Calculated properties

PBEsol gives Ca<sub>4</sub>ZrIr (P4/nmm) a G-modulus of 12 GPa and a Young modulus of 32 GPa. r2SCAN gives Lu<sub>3</sub>Fe<sub>2</sub>Si<sub>3</sub> (Cmcm) a G-modulus of 83 GPa and a Young modulus of 196 GPa. r2SCAN+rVV10 predicts that BiInSi<sub>2</sub>Te<sub>6</sub> (R3) has a G-modulus of 14 GPa and a Young modulus of 36 GPa. r2SCAN gives RhTaO4 (I41md) a G-modulus of 94.1 GPa and a Young modulus of 251 GPa. r2SCAN predicts that K<sub>3</sub>GaI<sub>6</sub> (Cmc2<sub>1</sub>) has a G-modulus of 2 GPa and a Young modulus of 6 GPa. r2SCAN gives MgAuGa (Pnma) a G-modulus of 26 GPa and a Young modulus of 71 GPa. r2SCAN predicts that TiTa<sub>3</sub> (Fm-3m) has a G-modulus of 43 GPa and a Young modulus of 118 GPa. r2SCAN predicts that calcite-type gallium borate has a G-modulus of 117 GPa and a Young modulus of 297 GPa. r2SCAN predicts that BaLaScZrO6 (C2/m) has a G-modulus of 87 GPa and a Young modulus of 222 GPa. PBEsol gives Ti<sub>3</sub>CdN (Pm-3m) a G-modulus of 91 GPa and a Young modulus of 231 GPa. r2SCAN gives Li<sub>3</sub>Pt<sub>4</sub>Ge (Im-3m) a G-modulus of 69 GPa and a Young modulus of 180 GPa. r2SCAN+rVV10 predicts that Tl3PbZrTe4I (C2/c) has a G-modulus of 15 GPa and a Young modulus of 37 GPa.